Simulation summary

Within r2SCAN meta-GGA, a hydroxyl's H at interstitial H (charge +1) in amorphous InGaZnO_x (In/Ga/Zn molar ratio 2/2/1) (remark: such values missed their lab check, which had only other elements; a learned potential made the glass; some sites include a lasting rearrangement of the glass) is found to have a mean abs(C_Q) for ²H over 33 sites of 0.232 MHz, a min abs(C_Q) for ²H over 33 sites of 0.125 MHz, a max abs(C_Q) for ²H over 33 sites of 0.298 MHz and a standard deviation (1σ) of the magnitude of the ²H quadrupolar coupling constant C_Q over 33 sites of 0.042 MHz.
A hydroxyl's H at an O vacancy holding two H (charge +2) in amorphous gallium-zinc oxide (2:1 Ga:Zn) was studied in HSE06 on r²SCAN geometries (remark: such values missed their lab check, which had only other elements; a learned potential made the glass; some sites include a lasting rearrangement of the glass), where its mean abs(C_Q) for ²H over 8 sites equals 0.252 MHz, its min abs(C_Q) for ²H over 8 sites equals 0.179 MHz, its max abs(C_Q) for ²H over 8 sites equals 0.289 MHz and its standard deviation (1σ) of the magnitude of the ²H quadrupolar coupling constant C_Q over 8 sites equals 0.040 MHz.
A hydroxyl's H at interstitial H (charge +1) in amorphous indium-zinc oxide (1:3 In:Zn) was studied in LAK on r²SCAN geometries (remark: such values missed their lab check, which had only other elements; a learned potential made the glass; some sites include a lasting rearrangement of the glass), where its unsigned quadrupolar coupling C_Q of the ²H nucleus, average of the 8 sites where its oxygen atom has bonds to 1 In and 2 Zn equals 0.236 MHz and its mean ²H abs(C_Q), 12 sites whose O is bonded to 3 Zn equals 0.216 MHz.
An H on metal at interstitial H (charge -1) in amorphous indium-zinc oxide (5:1 In:Zn) was studied in HSE06 on r²SCAN geometries (remark: such values missed their lab check, which had only other elements; a learned potential made the glass; some sites aren't minima in HSE06; some sites include a lasting rearrangement of the glass; most sites probably have a lower form), where its average absolute quadrupolar coupling constant C_Q of H-2, 4 sites bonded to 1 In and 1 Zn equals 0.054 MHz.
A hydroxyl's H at interstitial H (charge +1) in amorphous indium-zinc oxide (1:1 In:Zn) was studied in HSE06 on r²SCAN geometries (remark: such values missed their lab check, which had only other elements; a learned potential made the glass; some sites aren't minima in HSE06; some sites include a lasting rearrangement of the glass), where its mean abs(C_Q) for ²H over 28 sites equals 0.216 MHz, its min abs(C_Q) for ²H over 28 sites equals 0.086 MHz, its max abs(C_Q) for ²H over 28 sites equals 0.297 MHz, its standard deviation (1σ) of the magnitude of the ²H quadrupolar coupling constant C_Q over 28 sites equals 0.057 MHz, its unsigned quadrupolar coupling C_Q of the ²H nucleus, average of the 9 sites where its oxygen atom has bonds to 2 In and 1 Zn equals 0.207 MHz and its mean ²H abs(C_Q), 8 sites whose O is bonded to 3 In equals 0.213 MHz.
Within LAK on r²SCAN geometries, a hydroxyl's H at interstitial H (charge +1) in amorphous InGaZnO_x (In/Ga/Zn molar ratio 4/1/1) (remark: such values missed their lab check, which had only other elements; a learned potential made the glass; some sites aren't minima in HSE06; some sites include a lasting rearrangement of the glass) is found to have an unsigned quadrupolar coupling C_Q of the ²H nucleus, average of the 6 sites where its oxygen atom has bonds to 2 In and 1 Zn of 0.215 MHz and a mean ²H abs(C_Q), 11 sites whose O is bonded to 3 In of 0.245 MHz.
Within LAK on r²SCAN geometries, a hydroxyl's H at interstitial H (charge +1) in amorphous InGaZnO_x (In/Ga/Zn molar ratio 2/1/1) (remark: such values missed their lab check, which had only other elements; a learned potential made the glass; some sites aren't minima in HSE06; some sites include a lasting rearrangement of the glass) is found to have an unsigned quadrupolar coupling C_Q of the ²H nucleus, average of the 3 sites where its oxygen atom has bonds to 1 In and 2 Zn of 0.216 MHz.
Within HSE06 on r²SCAN geometries, an H on metal at an O vacancy holding one H (charge +1) in amorphous indium-gallium oxide (1:5 In:Ga) (remark: such values missed their lab check, which had only other elements; a learned potential made the glass; some sites aren't minima in HSE06; some sites include a lasting rearrangement of the glass) is found to have an average absolute quadrupolar coupling constant C_Q of H-2, 6 sites bonded to 1 In and 1 Ga of 0.073 MHz.
An H on metal at an O vacancy holding two H (charge 0) in amorphous In-Ga oxide (In:Ga = 1:2) was studied in HSE06 on r²SCAN geometries (remark: such values missed their lab check, which had only other elements; a learned potential made the glass; some sites include a lasting rearrangement of the glass), where its mean abs(C_Q) for ²H over 16 sites equals 0.077 MHz, its min abs(C_Q) for ²H over 16 sites equals 0.029 MHz, its max abs(C_Q) for ²H over 16 sites equals 0.099 MHz, its standard deviation (1σ) of the magnitude of the ²H quadrupolar coupling constant C_Q over 16 sites equals 0.015 MHz, its size of the quadrupole coupling C_Q of ²H, mean over the 9 sites where it's bonded to 1 Ga equals 0.078 MHz and its size of the quadrupole coupling C_Q of ²H, mean over the 4 sites where it's bonded to 2 Ga equals 0.087 MHz.
A hydroxyl's H at an O vacancy holding two H (charge +2) in amorphous In-Ga-Zn oxide (In:Ga:Zn = 1:3:2) was studied in HSE06 on r²SCAN geometries (remark: such values missed their lab check, which had only other elements; a learned potential made the glass; some sites include a lasting rearrangement of the glass), where its mean abs(C_Q) for ²H over 8 sites equals 0.247 MHz, its min abs(C_Q) for ²H over 8 sites equals 0.196 MHz, its max abs(C_Q) for ²H over 8 sites equals 0.286 MHz and its standard deviation (1σ) of the magnitude of the ²H quadrupolar coupling constant C_Q over 8 sites equals 0.037 MHz.
Within LAK on r²SCAN geometries, an H on metal at an O vacancy holding one H (charge -1; with two electrons trapped on metals) in amorphous In-Ga-Zn oxide (In:Ga:Zn = 3:2:1) (remark: such values missed their lab check, which had only other elements; a learned potential made the glass; most sites may ionize in a larger cell; some sites include a lasting rearrangement of the glass; most sites are probably less stable than at charge +1) is found to have a size of the quadrupole coupling C_Q of ²H, mean over the 5 sites where it's bonded to 1 In of 0.060 MHz, a size of the quadrupole coupling C_Q of ²H, mean over the 5 sites where it's bonded to 2 In of 0.056 MHz and an average absolute quadrupolar coupling constant C_Q of H-2, 4 sites bonded to 1 In and 1 Ga of 0.074 MHz.
An H on metal at interstitial H (charge -1) in amorphous InGaZnO_x (In/Ga/Zn molar ratio 5/1/6) was studied in HSE06 on r²SCAN geometries (remark: such values missed their lab check, which had only other elements; a learned potential made the glass; some sites include a lasting rearrangement of the glass; most sites probably have a lower form), where its average absolute quadrupolar coupling constant C_Q of H-2, 3 sites bonded to 1 In and 2 Zn equals 0.059 MHz and its size of the quadrupole coupling C_Q of ²H, mean over the 6 sites where it's bonded to 2 Zn equals 0.054 MHz.
A hydroxyl's H at interstitial H (charge +1) in glassy InGaZnO4 was studied in HSE06 on r²SCAN geometries (remark: such values missed their lab check, which had only other elements; a learned potential made the glass; some sites aren't minima in HSE06; some sites include a lasting rearrangement of the glass), where its mean abs(C_Q) for ²H over 66 sites equals 0.241 MHz, its min abs(C_Q) for ²H over 66 sites equals 0.116 MHz, its max abs(C_Q) for ²H over 66 sites equals 0.313 MHz and its standard deviation (1σ) of the magnitude of the ²H quadrupolar coupling constant C_Q over 66 sites equals 0.041 MHz.
Within HSE06 on r²SCAN geometries, an H on metal at an O vacancy holding one H (charge +1) in amorphous InGaZnO_x (In/Ga/Zn molar ratio 5/1/3) (remark: such values missed their lab check, which had only other elements; a learned potential made the glass; some sites aren't minima in HSE06; some sites include a lasting rearrangement of the glass) is found to have a mean abs(C_Q) for ²H over 18 sites of 0.056 MHz, a min abs(C_Q) for ²H over 18 sites of 0.034 MHz, a max abs(C_Q) for ²H over 18 sites of 0.072 MHz, a standard deviation (1σ) of the magnitude of the ²H quadrupolar coupling constant C_Q over 18 sites of 0.010 MHz, an average absolute quadrupolar coupling constant C_Q of H-2, 3 sites bonded to 1 Ga and 1 Zn of 0.065 MHz and a size of the quadrupole coupling C_Q of ²H, mean over the 5 sites where it's bonded to 2 In of 0.060 MHz.
An H on metal at an O vacancy holding two H (charge +2) in amorphous In2O3 was studied in r2SCAN meta-GGA (remark: such values missed their lab check, which had only other elements; a learned potential made the glass), where its mean abs(C_Q) for ²H over 7 sites equals 0.042 MHz, its min abs(C_Q) for ²H over 7 sites equals 0.030 MHz, its max abs(C_Q) for ²H over 7 sites equals 0.052 MHz and its standard deviation (1σ) of the magnitude of the ²H quadrupolar coupling constant C_Q over 7 sites equals 0.009 MHz.
A hydroxyl's H at interstitial H (charge -1; with two electrons trapped on metals) in amorphous indium-gallium oxide (3:1 In:Ga) was studied in r2SCAN meta-GGA (remark: such values missed their lab check, which had only other elements; a learned potential made the glass; most sites may ionize in a larger cell; some sites aren't minima in HSE06; some sites include a lasting rearrangement of the glass; most sites are probably less stable than at charge +1), where its mean abs(C_Q) for ²H over 32 sites equals 0.230 MHz, its min abs(C_Q) for ²H over 32 sites equals 0.098 MHz, its max abs(C_Q) for ²H over 32 sites equals 0.300 MHz, its standard deviation (1σ) of the magnitude of the ²H quadrupolar coupling constant C_Q over 32 sites equals 0.053 MHz, its mean ²H abs(C_Q), 13 sites whose O is bonded to 2 In equals 0.245 MHz and its unsigned quadrupolar coupling C_Q of the ²H nucleus, average of the 5 sites where its oxygen atom has bonds to 2 In and 1 Ga equals 0.248 MHz.
A hydroxyl's H at interstitial H (charge +1) in amorphous InGaZnO_x (In/Ga/Zn molar ratio 2/1/2) was studied in HSE06 on r²SCAN geometries (remark: such values missed their lab check, which had only other elements; a learned potential made the glass; some sites aren't minima in HSE06; some sites include a lasting rearrangement of the glass), where its unsigned quadrupolar coupling C_Q of the ²H nucleus, average of the 6 sites where its oxygen atom has bonds to 2 In and 1 Zn equals 0.213 MHz, its unsigned quadrupolar coupling C_Q of the ²H nucleus, average of the 4 sites where its oxygen atom has bonds to 1 In and 1 Zn equals 0.231 MHz and its unsigned quadrupolar coupling C_Q of the ²H nucleus, average of the 4 sites where its oxygen atom has bonds to 1 In and 2 Zn equals 0.267 MHz.
Within r2SCAN meta-GGA, a hydroxyl's H at interstitial H (charge +1) in amorphous Ga-Zn oxide (Ga:Zn = 1:1) (remark: such values missed their lab check, which had only other elements; a learned potential made the glass; some sites include a lasting rearrangement of the glass) is found to have a mean abs(C_Q) for ²H over 32 sites of 0.232 MHz, a min abs(C_Q) for ²H over 32 sites of 0.122 MHz, a max abs(C_Q) for ²H over 32 sites of 0.305 MHz, a standard deviation (1σ) of the magnitude of the ²H quadrupolar coupling constant C_Q over 32 sites of 0.049 MHz, a mean ²H abs(C_Q), 6 sites whose O is bonded to 2 Ga of 0.200 MHz and an unsigned quadrupolar coupling C_Q of the ²H nucleus, average of the 12 sites where its oxygen atom has bonds to 1 Ga and 1 Zn of 0.246 MHz.